Calculated properties

formula & symmetry & case & method & remark & result \\
\hline
ordered SnCd$_{0.25}$Hg$_{0.75}$Se$_2$ & R3m & - & r2SCAN+D3(BJ) & - & enthalpy of formation -0.25 eV/atom \\
AlZnTi$_2$ & P4/mmm & - & LDA & - & average DOS within approximately ±0.4 eV of the Fermi level 0.940 states/eV per atom \\
ordered W$_{0.5}$Mo$_{0.5}$Se$_{0.5}$Te$_{1.5}$ & Pmn2$_1$ & 2D slab, 2 ML & LDA & doubtful & direction-averaged hole mass m$_h$ (harmonic mean) 0.585 m₀ \\
AlCu$_3$Nb$_2$ & P6$_3$/mmc & - & HSE06 & doubtful: it includes the strain energy of another functional's geometry & enthalpy of formation -0.10 eV/atom \\
GaPt$_6$Y & P4/mmm & Li on the Ga site, 1 out of 4 & HSE06 & - & average DOS within approximately ±0.4 eV of the Fermi level 0.538 states/eV per atom \\
Na10AsPO8Te2 & P-4m2 & - & HISS & - & computed VBM–CBM gap 3.83 eV \\
Pb$_2$CaTe$_3$ & Immm & (010) surface, slab thickness = 16.0 Å & PBEsol & - & computed minimum direct band gap 1.270 eV \\
Sn$_2$AuAg & Pnnm & - & rMS-RPBEl & - & average DOS within approximately ±0.4 eV of the Fermi level 0.344 states/eV per atom \\
PdMgO$_3$ & R$\bar{3}$ & - & PBEsol & - & static dielectric constant ε$_0$ 11.2 \\
SrAgVO4 & P21/m & neutral V-on-Sr antisite, 28-atom cell & HSE06 & doubtful: the moment doesn't fit the electron count, so bands are partly filled on this k-mesh & computed largest energy gap near the Fermi level 1.407 eV; computed HOMO-LUMO gap 0.000 eV; total spin moment m$_s$ of the cell 2 Bohr magnetons; largest local spin magnetic moment μ$_{spin}$ 1.433 Bohr magnetons \\
ScGe2TaO8 & I-4m2 & neutral H interstitial, 24-atom cell & PBEsol+SOC & - & total spin moment m$_s$ of the cell 0.957 Bohr magnetons; largest orbital moment magnitude on any atom 0.044 Bohr magnetons \\
ordered Mg$_{0.8}$Zn$_{0.2}$Rh & P4/mmm & (110) surface, slab thickness = 8.7 Å & HSE06 & - & work function Φ 4.32 eV \\
AuY$_2$Mg & - & (110)-oriented slab, thickness ~8 Å, Hg replacing the outermost Au atoms & HSE06 & - & average DOS within approximately ±0.2 eV of the Fermi level 0.826 states/eV per atom \\
HgZnTe2 & I-42d & (110) surface, 6.7 Å film & HSE12s & doubtful: it includes the strain energy of another functional's geometry & E$_{surf}$ 0.23 J m-2 \\
MnV$_2$Ti & Immm & neutral Mn vacancy defect, 36-atom supercell & PBEsol & - & average DOS within approximately ±0.4 eV of the Fermi level 1.075 states/eV per atom \\
AuAg2 & Immm & (100) surface, 7.1 Å film & WC & doubtful & average DOS within approximately ±0.2 eV of the Fermi level 0.400 states/eV per atom \\